DFT results

PBE run on orthorhombic tungsten molybdenum nitride WMoN₂ (space group Pnnm, orthorhombic) finished: bulk modulus = 367 GPa
HSE03 run on InAlGaAs3 (space group C2221) finished: calculated band gap = 1.26 eV
LDA run on Al5GaAs2Sb4 (space group C2), neutral Sb vacancy (next to 3 Al and 1 Ga), 36-atom cell (remark: doubtful) finished: net spin moment of the cell = 0.496 μB, largest spin moment on one atom = 0.040 μB
PBE run on GeBi2Te4, P substituting for Te (next to 3 Bi) in a sheet, 1 in 16 finished: lattice constant a = 4.297 Å, height between the outermost atoms = 11.42 Å, mean distance from the doped site to its 3 nearest neighbours = 2.729 Å, change in area per atom = -1.795 %
PW91 run on orthorhombic indium aluminum nitride In₂AlN₃ (space group Cmc2₁, orthorhombic), (100)-oriented surface, 5.1 Å slab finished: ionization energy = 4.68 eV
PBE run on monoclinic Pt₂SSe₃ (space group Pm, monoclinic), Rh_Pt (next to 2 S and 4 Se), 1 out of 8 finished: density of states within about 0.4 eV of the Fermi level = 0.204 states/eV per atom
PBEsol run on orthorhombic niobium iridium silicide NbIrSi (space group Pnma, orthorhombic), (001)-oriented surface, 7.3 Å slab finished: density of states within about 0.2 eV of the Fermi level = 0.759 states/eV per atom
PBE run on titanium(IV) oxide(B) (space group C2/m, monoclinic), (001)-oriented surface, 18.8 Å slab finished: electron affinity = 4.41 eV; vs measured: TiO2 (rutile, P42/mnm): electron affinity = 4 eV
PBEsol run on orthorhombic Cs₂Pt₃S₂Se₂ (space group Fmm2, orthorhombic), (110)-oriented surface, 8.4 Å slab finished: surface energy = 0.84 J/m2
r²SCAN run on rhombohedral calcium zinc oxide CaZnO₂ (space group R3̄m, rhombohedral) finished: volume = 11.6 Å³/atom
vdW-DF2 run on orthorhombic MoSSe (space group Imm2, orthorhombic) finished: calculated smallest direct gap = 1.385 eV
PBE run on orthorhombic intermetallic PdNiZn₂ (space group Pmmm, orthorhombic), (110)-oriented surface, 4.3 Å slab finished: surface energy = 1.22 J/m2